{"formula": "(101) face of alpha-cristobalite SiO2 carrying 4.9 hydroxyls per square nanometre as single silanols", "case": "S atom (in HMnS; bonded to H and Mn; accepting an H bond from O) of the adsorbed product of the step O-Mn(EtCp)* + H2S → O-Mn(SH)* + EtCpH (earlier: Mn(EtCp)2 binds at O-H and loses EtCp as EtCpH), θ = 0.61 nm⁻²", "xc": "HSE06 ΔSCF on r²SCAN+rVV10 geometries", "remark": "its lab check passed, but had no case like this; the product may have lower forms", "S 2p3/2 core-level binding energy (CLBE, from the surface's pre-adsorption vacuum level, aligned to one measured peak) [eV]": 167.37}
{"formula": "m-HfO2", "case": "S-S pair (SO–SO), ground-state structure at each charge state q", "xc": "HSE06", "remark": "not checked against measurements", "defect level E(+2/0) − E_v, hydrostatic strain with ΔV/V₀ = -1.5% [eV]": 2.473, "defect level E(+2/0) − E_v, hydrostatic strain with ΔV/V₀ = +1.5% [eV]": 2.497, "(+2/0) charge transition level above the VBM at -2% biaxial strain in the (001) plane [eV]": 2.627, "(+2/0) charge transition level above the VBM at +2% biaxial strain in the (001) plane [eV]": 2.398, "Fermi level above E_V at which the stable charge state changes between +2 and 0, at -1% strain under uniaxial stress along [100] [eV]": 2.490, "Fermi level above E_V at which the stable charge state changes between +2 and 0, at +1% strain under uniaxial stress along [100] [eV]": 2.464}